Simulation summary

Task: estimate the PBEsol+U result for Bi2VSbO8 (I-4) (remark: doubtful: the cell and its end members may not have kept one structure).
Answer: E_mix (ref. BiVO4 and BiSbO4, both I41/a) 21.8 meV per atom